{"formula": "monoclinic zirconia", "sg": "P2₁/c", "case": "substitutional lanthanum impurity at the zirconium site (La_Zr), charge 0, spin 1/2, about C1 symmetry, nucleus: Zr with 7 O at 2.06 to 2.26 Å, 6.83 Å from the atom with the most spin", "xc": "r2SCAN on HSE06 geometries", "remark": "a lower, rearranged state exists; the isotropic part is numerically unsure by about 3 MHz; the isotropic part lacks core polarization; in a test radical the isotropic part was over 25% off the all-electron value", "isotropic ⁹¹Zr HFCC [MHz]": -2.04}